DFT results

Se_Pb⁰ in hexagonal PbMgSSe [P-6m2] (32-atom cell, from the pure elements) was studied in DFT-LDA (remark: doubtful: it includes the strain energy of another functional's geometry), where its E_f equals 2.01 eV.

Within r2SCAN meta-GGA, Ga_P⁰ in tetragonal GaCa₄P [P4/mmm] (24-atom cell, from the pure elements) is found to have an E_f of 2.86 eV.

Within r2SCAN meta-GGA, V_Zn⁰ (site 2 of 5) in rhombohedral Zn₅Mg₃O₈ [R3m] (48-atom cell, from the pure elements) is found to have an E_f of 6.24 eV.

A neutral Sc vacancy (site 1 of 3) in Mg4Sc5Au [P4/mmm] (40-atom cell, from the pure elements) was studied in BLYP (remark: doubtful: it includes the strain energy of another functional's geometry), where its E_f equals 0.97 eV.

V_Al⁰ (site 1 of 4) in tetragonal Al₇Ag [P4/mmm] (32-atom cell, Al-rich) was studied in PET-MAD-S 1.6 (machine-learned potential), where its E_f equals 0.74 eV.

Within HSE06 hybrid DFT, V_Ga⁰ (site 2 of 6) in monoclinic Ga₆N₅As [Cm] (24-atom cell, from the pure elements) (remark: doubtful: it includes the strain energy of another functional's geometry) is found to have an E_f of 2.37 eV.

A neutral Mg-on-In antisite (8-fold site) in Mg2RhIn3 [Pmma] (24-atom cell, from the pure elements) was studied in rev-vdW-DF2 (remark: doubtful: it includes the strain energy of another functional's geometry), where its E_f equals 0.15 eV.

Within r2SCAN meta-GGA, V_Pt⁰ (site 1 of 3) in tetragonal Ga₃AgPt₄Ca₂ [P-4m2] (30-atom cell, from the pure elements) is found to have an E_f of 2.00 eV.

V_Al⁰ (next to 1 P and 3 Sb) in trigonal AlGaPSb [P3m1] (48-atom cell, from the pure elements) was studied in TM (remark: doubtful: it includes the strain energy of another functional's geometry), where its E_f equals 1.82 eV.

Within MACE-MPA-0 (machine-learned potential), Oᵢ⁰ in beta-NaN₃ (32-atom cell, N-rich) is found to have an E_f of 0.46 eV.

V_P⁰ in rhombohedral ZnCePO [R-3m] (32-atom cell, from the pure elements) was studied in MACE-MPA-0 (machine-learned potential), where its E_f equals 2.37 eV.

V_Ba⁰ in cubic BaSi₂ [P4₃32] (48-atom cell, Ba-rich) was studied in r2SCAN meta-GGA, where its E_f equals 3.12 eV.

V_Ru⁰ (next to 8 Al, 1 Ni and 5 Ru) in tetragonal Al₂CuNiRu₂ [P4mm] (24-atom cell, from the pure elements) was studied in DFT (PBEsol), where its E_f equals 1.24 eV.

Within MACE-MPA-0 (machine-learned potential), V_Al⁰ (next to 2 Rh and 6 Ru) in trigonal Al₃RhRu₂ [P-3m1] (36-atom cell, from the pure elements) is found to have an E_f of 3.96 eV.

Within DFT (PBEsol), V_Ir⁰ in orthorhombic Al₂Co₅Ir [Amm2] (32-atom cell, from the pure elements) (remark: doubtful: the cells may differ in a second way, such as a distortion that only some of them made, so their differences needn't come from the stated change) is found to have an E_f of 1.81 eV.

Within r2SCAN meta-GGA, Sc_Ir⁰ in cubic CuIrSc₂ [Fm-3m] (32-atom cell, from the pure elements) is found to have an E_f of 3.46 eV.

Nᵢ⁰ in tetragonal Al₃NiPtRh [P4mm] (24-atom cell, from the pure elements) was studied in DFT (PBEsol), where its E_f equals 0.96 eV.

Within HSE06+D3(BJ), V_S⁰ (next to 3 Ta) in trigonal TaHfS₂Te₂ [P3m1] (24-atom cell, from the pure elements) (remark: doubtful: it includes the strain energy of another functional's geometry) is found to have an E_f of 2.99 eV.

Within DFT (PBEsol), V_Sn⁰ in triclinic Bi₅Sn₂Ba₄ [P-1] (33-atom cell, from the pure elements) is found to have an E_f of 0.68 eV.

A neutral Ag vacancy (site 3 of 3) in Mg6Ag5Sn [C2/m] (24-atom cell, from the pure elements) was studied in r2SCAN meta-GGA, where its E_f equals 0.54 eV.

Within DFT-LDA, V_S⁰ (site 4 of 5) in monoclinic HgCd₇S₇Se [Cm] (32-atom cell, from the pure elements) (remark: doubtful: it includes the strain energy of another functional's geometry) is found to have an E_f of 3.11 eV.

A neutral O interstitial in Heusler ZrAu2In [Fm-3m] (32-atom cell, from the pure elements) was studied in r²SCAN+D3(BJ)-ATM, where its E_f equals -1.18 eV.

Nᵢ⁰ in monoclinic Ca₆Ge₂O [P2₁/c] (36-atom cell, from the pure elements) was studied in r²SCAN+rVV10, where its E_f equals -3.59 eV.

Within r²SCAN+D3(BJ)-ATM, As_P⁰ in rhombohedral Al₃Ga₂PAs₄ [R3m] (70-atom cell, from the pure elements) is found to have an E_f of 0.10 eV.

A neutral Ti vacancy in TiGe3O8 [P2/m] (48-atom cell, from the pure elements) was studied in r²SCAN+D3(BJ), where its E_f equals 16.23 eV.

Oᵢ⁰ in tetragonal Pd₈Fe [I4/mmm] (27-atom cell, Fe-rich) was studied in r2SCAN meta-GGA (remark: doubtful: it includes the strain energy of another functional's geometry), where its E_f equals 1.10 eV.

Within DFT (PBEsol), V_Au⁰ (site 7 of 7) in triclinic Au₁₁PtSr [P-1] (26-atom cell, from the pure elements) is found to have an E_f of 0.52 eV.

V_Sr⁰ in tetragonal Zr₂Sr₂Sb₂OF₂ [I4/mmm] (36-atom cell, from the pure elements) was studied in SevenNet-0 (machine-learned potential), where its E_f equals 3.11 eV.

V_F⁰ (site 1 of 2) in tetragonal CdKFr₂F₆ [I4/m] (30-atom cell, from the pure elements) was studied in DFT (PBEsol) (remark: doubtful: a label or description may not fit the structure that was computed), where its E_f equals 0.69 eV.

Within MACE-MPA-0 (machine-learned potential), a neutral Ce vacancy in CeRu2P2 [I4/mmm] (25-atom cell, from the pure elements) is found to have an E_f of 3.81 eV.

Within rVV10, V_S⁰ (site 2 of 3) in trigonal Pt₂TaS₃Se₃ [P3m1] (36-atom cell, from the pure elements) is found to have an E_f of 1.81 eV.

Hfᵢ⁰ in orthorhombic GaHf₃C [Cmcm] (30-atom cell, from the pure elements) was studied in r2SCAN meta-GGA, where its E_f equals 5.82 eV.